{"compound": "amorphous Si3N4 with 4.3 NH2 and 4.3 NH per nm²", "system": "surface N atom (bonded to 2 H and 2 Si; donating an H bond to Cl; 1.0 Å below the adsorbate-free surface's top heavy atom) beside reacted HCl (split into Cl (with no bond to the surface) and H (on N)), coverage 0.86 per nm²", "method": "r2SCAN+rVV10", "remark": "one small patch, and a learned potential made the glass; the surface is metastable, as it has a lower form; other products may be lower", "minimum bond distance r_min(N–H) [Å]": 1.02, "length of the longest nitrogen–hydrogen bond [Å]": 1.05, "minimum bond distance r_min(N–Si) [Å]": 1.85, "length of the longest nitrogen–silicon bond [Å]": 1.86, "r(H···Cl) as hydrogen-bond donor [Å]": 2.10}